{"formula": "amorphous SiO2 with 4.1 OH per nm²", "case": "band of the antisymmetric Si-O stretch of O bonded to C and Si (mixed with the O-C stretch of CH3 bonded to O; one mode per cell) at the reacting site after the step O-H* + Si(nPr)(OMe)3 → O-Si(OMe)3* + C3H8, 1.5 nm² cell", "xc": "GGA-PBEsol", "remark": "not checked against measurements; one small patch, and a learned potential made the glass; the product may have lower forms; rough, from few k-points", "in-plane infrared intensity Ix + Iy per cell [km/mol]": 3.4}